1. MgZnO2 (space group P4/mmm, tetragonal): DFT-LDA ΔH_mix relative to MgO (Fm-3m) and ZnO (Fm-3m) -9.257 meV atom⁻¹